First-principles data

Compound & Space group & Case & Functional & Result \\
\hline
As1 Ir2 La2 O2 P1 & P4mm, no. 99 & 193Ir Mössbauer spectrum & r2SCAN & ΔE$_Q$(Ir) -0.73 mm/s; V$_{zz}$(Ir) -4.76 ×10²¹ V/m²; Ir quadrupolar asymmetry parameter η$_Q$ 0.06 \\
Ir1 Ni4 Rh3 & C2/m, no. 12 & 193Ir Mössbauer spectrum & r2SCAN & ΔE$_Q$(Ir) 0.07 mm/s; V$_{zz}$(Ir) 0.46 ×10²¹ V/m²; Ir quadrupolar asymmetry parameter η$_Q$ 0.57 \\
Au2 Ga1 Hf1 & I4/mmm, no. 139 & 197Au Mössbauer spectrum & r2SCAN & ΔE$_Q$(Au) -0.09 mm/s; V$_{zz}$(Au) -0.81 ×10²¹ V/m²; Au quadrupolar asymmetry parameter η$_Q$ 0.00 \\
Au2 Rb1 Se2 Tl1 & Amm2, no. 38 & 197Au Mössbauer spectrum & r2SCAN+rVV10 & ΔE$_Q$(Au) -5.03 mm/s; V$_{zz}$(Au) -47.3 ×10²¹ V/m²; Au quadrupolar asymmetry parameter η$_Q$ 0.13 \\
As1 Ir1 Y1 & I4$_1$md, no. 109 & 193Ir Mössbauer spectrum & r2SCAN & ΔE$_Q$(Ir) 4.92 mm/s; V$_{zz}$(Ir) 30.1 ×10²¹ V/m²; Ir quadrupolar asymmetry parameter η$_Q$ 0.60 \\
Ir1 Ni2 Sr1 & R$\bar{3}$m, no. 166 & 193Ir Mössbauer spectrum & r2SCAN & ΔE$_Q$(Ir) 2.18 mm/s; V$_{zz}$(Ir) 14.2 ×10²¹ V/m²; Ir quadrupolar asymmetry parameter η$_Q$ 0.00 \\
skutterudite IrAs$_3$ & - & 193Ir Mössbauer spectrum & r2SCAN & ΔE$_Q$(Ir) -0.40 mm/s; V$_{zz}$(Ir) -2.56 ×10²¹ V/m²; Ir quadrupolar asymmetry parameter η$_Q$ 0.00 \\
Au2 Pu1 Zn3 & P6/mmm, no. 191 & 197Au Mössbauer spectrum & r2SCAN & ΔE$_Q$(Au) -1.37 mm/s; V$_{zz}$(Au) -12.9 ×10²¹ V/m²; Au quadrupolar asymmetry parameter η$_Q$ 0.00 \\
Au1 Ba8 Ni2 & C2/m, no. 12 & 197Au Mössbauer spectrum & r2SCAN & ΔE$_Q$(Au) 0.98 mm/s; V$_{zz}$(Au) 8.60 ×10²¹ V/m²; Au quadrupolar asymmetry parameter η$_Q$ 0.70 \\
Au1 Ir1 Ta2 & P4/mmm, no. 123 & 193Ir Mössbauer spectrum & r2SCAN & ΔE$_Q$(Ir) -1.09 mm/s; V$_{zz}$(Ir) -7.08 ×10²¹ V/m²; Ir quadrupolar asymmetry parameter η$_Q$ 0.00 \\
Au4 In1 Sr3 & Immm, no. 71 & 197Au Mössbauer spectrum & r2SCAN & ΔE$_Q$(Au) -3.29 mm/s; V$_{zz}$(Au) -30.7 ×10²¹ V/m²; Au quadrupolar asymmetry parameter η$_Q$ 0.26 \\
UAu2 & P6/mmm & 197Au Mössbauer spectrum & r2SCAN & ΔE$_Q$(Au) 3.72 mm/s; V$_{zz}$(Au) 35.0 ×10²¹ V/m²; Au quadrupolar asymmetry parameter η$_Q$ 0.06 \\
Ir1 Ta1 Y1 & Imma, no. 74 & 193Ir Mössbauer spectrum & r2SCAN & ΔE$_Q$(Ir) -1.41 mm/s; V$_{zz}$(Ir) -8.72 ×10²¹ V/m²; Ir quadrupolar asymmetry parameter η$_Q$ 0.53 \\
Ag8 Au1 Zn2 & C2/m, no. 12 & 197Au Mössbauer spectrum & r2SCAN & ΔE$_Q$(Au) -0.77 mm/s; V$_{zz}$(Au) -7.21 ×10²¹ V/m²; Au quadrupolar asymmetry parameter η$_Q$ 0.26 \\
Ca4 Ir1 Pt1 & C2/c, no. 15 & 193Ir Mössbauer spectrum & r2SCAN & ΔE$_Q$(Ir) -4.73 mm/s; V$_{zz}$(Ir) -30.4 ×10²¹ V/m²; Ir quadrupolar asymmetry parameter η$_Q$ 0.21 \\
CaIrSn3 & I4mm & 193Ir Mössbauer spectrum & r2SCAN & ΔE$_Q$(Ir) -0.03 mm/s \\